First-principles data

| Compound | Space group | Case | Theory | Remark | Result | measured |
|---|---|---|---|---|---|---|
| InBeP | P4/nmm | - | r²SCAN | - | DOS within ~0.2 eV of E_F 0.187 states/eV per atom | - |
| TaFeCa2O6 | P4/mmm | with the lattice vectors of Pb2FeTaO6 | GGA-PBEsol | - | magnetic moment per atom 0.38 μ_B/atom | - |
| wurtzite Si0.5Ge0.5 | P6_3mc | - | PW91 | doubtful: it includes the strain energy of another functional's geometry | formation energy from the elements 0.04 eV atom⁻¹ | - |
| L12 Ni3Pt | - | - | r²SCAN | - | magnetic moment per atom 0.69 μ_B/atom | saturation moment per atom 0.415 μB (Cu3Au type, 0 K, ordered state) |